DFT results

ordered AgPbBr₀.₅Cl₂.₅ (Cm); r2SCAN meta-GGA; mean electron effective mass: 0.81 m_e
HgAgCsSe₂ (I4̄m2); DFT (PBEsol) (remark: doubtful: the gap is so narrow that the bands may be inverted); mean electron effective mass: 0.07 m_e